First-principles data

optPBE-vdW predicts that MgCu₂SiS₂Se₂ [Fmm2] has a volume of 21.0 Å^3/atom.
WC predicts that a Mn₂Fe₂Co(0 1 0) slab [Fmmm] (d_slab = 7.9 Å) has a WF of 4.75 eV.
mBEEF predicts that Cd_In (site 2 of 3) in Sr₂RhPd₃In₄ [C222] (substituted fraction x = 1/12) (remark: doubtful: it includes the strain energy of another functional's geometry) has a substitutional energy of 0.46 eV.
DD-r²SCANH predicts that chalcopyrite-type ZGP has a calculated largest energy gap near the Fermi level of 1.910 eV and a calculated HOMO-LUMO gap of 1.910 eV. As measured, it has a band gap of 2.2 eV (chalcopyrite, 0 K, direct).